Computed values

Crystal & Symmetry & Case & Method & Remark & Result \\
\hline
Sn$_{7}$Au$_{5}$ & #12 & - & r2SCAN & - & electrons per atom (filled shells, Au 5d) 9.6; band centre from the Fermi level (filled shells, Au 5d) -5.14 eV; electrons per atom (filled shells, Sn 5s) 1.7; band centre from the Fermi level (filled shells, Sn 5s) -6.93 eV; electrons per atom (filled shells, Sn 5p) 2.5; band centre from the Fermi level (filled shells, Sn 5p) -3.35 eV \\
Zn$_{6}$Pt$_{3}$La$_{2}$ & #189 & - & r2SCAN & - & mean Bader charge (La) 1.65 e; mean Bader charge (Pt) -1.38 e; mean Bader charge (Zn) 0.14 e \\
ordered RhGa$_{0.5}$Al$_{0.5}$ & #123 & - & r2SCAN & - & electrons per atom (filled shells, Al 3p) 2.0; band centre from the Fermi level (filled shells, Al 3p) -4.94 eV \\
Zn$_{3}$AuRh$_{2}$Y$_{3}$ & #189 & - & r2SCAN & - & field gradient Vzz (Y) -2.20 ×10²¹ V/m²; field gradient's asymmetry (Y) 0.76; field gradient Vzz (Rh) 9.89 ×10²¹ V/m²; field gradient's asymmetry (Rh) 0.00; field gradient Vzz (Zn) 0.96 ×10²¹ V/m²; field gradient's asymmetry (Zn) 0.50 \\
PdTlF$_{3}$ & #221 & - & r2SCAN & - & mean electron effective mass 1.10 m_e \\
IrNi$_{8}$Co$_{2}$ & #12 & - & r2SCAN & metallic, and in good metals electrons carry most of the heat & bulk over shear modulus 2.20; longitudinal sound speed 5.87 km/s; transverse sound speed 3.12 km/s; mean sound speed 3.49 km/s; Debye temperature 468 K; minimum lattice thermal conductivity 1.4 W/(m K) \\
BaPdAsO6 & P312 & - & r2SCAN & - & elastic constant (C11) 198 GPa; elastic constant (C12) 111 GPa; elastic constant (C13) 60.4 GPa; elastic constant (C33) 135 GPa; elastic constant (C44) 35.0 GPa; elastic constant (C15) -20.8 GPa \\
CeBaNa$_{2}$Se$_{4}$ & #10 & - & r²SCAN+rVV10 & - & electron density of states mass 23 m_e; effective density of conduction states at 300 K 2.8e+21 per cm³; distance to the next conduction band 0.00 eV; hole mass 1.3 m_e; hole density of states mass 3.1 m_e; effective density of valence states at 300 K 1.4e+20 per cm³ \\
C$_{16}$H$_{11}$Cl$_{2}$CuN$_{3}$O$_{2}$ & #2 & - & r²SCAN+rVV10 shifted to the HSE06 gap & - & refractive index at long wavelengths 1.82; electronic permittivity 3.31; refractive index at 589 nm 1.87; birefringence at long wavelengths 0.365; birefringence at 589 nm 0.409; Abbe number 21 \\
LaAuSi3 & P2/m & - & r2SCAN & - & interband ε2 (0.5 eV) 60; interband ε2 (0.75 eV) 40; interband ε2 (1 eV) 29; interband ε2 (1.25 eV) 25; interband ε2 (1.5 eV) 21; interband ε2 (2 eV) 22 \\
Sn$_{2}$AuS & #166 & 119Sn Mössbauer spectrum & r2SCAN & - & isomer shift against CaSnO3 or SnO2 (Sn) 2.83 mm/s; quadrupole splitting (Sn) -0.13 mm/s; field gradient Vzz (Sn) 1.56 ×10²¹ V/m²; field gradient's asymmetry (Sn) 0.00 \\
yttrium disilicide (YSi$_{2}$) & #12 & - & r2SCAN & - & bulk modulus 94 GPa \\